Calculated properties

DFT-PBEsol predicts that La2PdAl (P4/mmm) has an enthalpy of formation of -0.5 eV per atom.
DFT-r2SCAN gives HfAu4Zn (C2/m) an enthalpy of formation of -0.4 eV per atom.
DFT-r2SCAN predicts that quaternary Heusler CrFeCoGe (F-43m) has an enthalpy of formation of 0.1 eV per atom.
DFT-r2SCAN predicts that RbCrSe2 (R-3m) has an enthalpy of formation of -1.1 eV per atom.
MACE-MPA-0 (machine-learned potential) predicts that RhAgCuAl5 (P3m1) has an enthalpy of formation of -0.3 eV per atom.
DFT-r2SCAN gives Ba2CaOsO6 (I4/m) (remark: not the ground state) an enthalpy of formation of -2.5 eV per atom.
DFT-HSE06 gives Mo3Pd (Pm-3n) an enthalpy of formation of 0.1 eV per atom.
DFT (LDA) gives CuZnGa2 (Cmcm) (remark: doubtful: it includes the strain energy of another functional's geometry) an enthalpy of formation of 0.0 eV per atom.